Simulation summary

[r²SCAN+rVV10] hydroxylated α-Al2O3(1-102), with 4.1 terminal OH and 4.1 bridging OH per nm², after adsorbing 6.6 HF per nm², simulation cell with a 1.22 nm² cross-section parallel to the surface (remark: a rebuilt layer, which a real surface needn't reach; from a provisional projection; the starting surface has a lower form): ICOHP(H-O), mean for added H bonded to 1 O = -9.26 eV, ICOBI_avg (H–O) for added H with 1 H–O bonds = 0.76